{"formula": "N on O's site near the interface of SiO2 on Si(001)", "case": "1.3 Å into the amorphous SiO2 from interface 2, at a site bonded to 2 Si", "xc": "HSE06 hybrid DFT", "remark": "one site in one model; one charge is only metastable; includes a wider rearrangement of the stack; this method missed its lab check", "ε(+1/0) − E_VBM, Si [eV]": -0.36, "(+1/0) charge transition level below the CBM of Si [eV]": 1.48, "(+1/0) charge transition level above the a-SiO2 VBM [eV]": 3.48, "CTL (+1/0) depth below the a-SiO2 CBM [eV]": 3.99, "ε(0/-1) − E_VBM, Si [eV]": -0.26, "(0/-1) charge transition level below the CBM of Si [eV]": 1.38}
{"formula": "near-interface H interstitial in Si2N2O/Si(001)", "case": "z = 0.1 Å into a-Si2N2O (z = 0 at interface 2), nearest bonded atoms 1 N at q = +1 and 1 Si at q = -1", "xc": "HISS", "remark": "one site in one model; its depth differs with its charge; the same calculation in HSE06 missed its lab check", "ε(+1/-1) − E_VBM, Si [eV]": 1.24}
{"formula": "a Si vacancy near the interface of Si3N4 on Si(001)", "case": "9.3 Å into the Si from interface 1, at a site bonded to 4 Si", "xc": "r2SCAN meta-GGA", "remark": "one site in one model; a nearby site is lower; a lower state of another sort isn't counted; the same calculation in HSE06 missed its lab check", "ε(+1/0) − E_VBM, Si [eV]": 0.09}
{"formula": "a Si dangling bond (backed by two Si and one O) with added O near the interface of HfO2/SiO2 on Si(001)", "case": "0.5 Å into the Si from interface 4, the lower (001) face of Si against SiO2", "xc": "HSE06 hybrid DFT", "remark": "one site in one model; one charge is only metastable; a lower structure may be missing; the passivant also bonds to other atoms; includes a wider rearrangement of the stack; this method missed its lab check", "ε(0/-1) − E_VBM, Si [eV]": -0.29}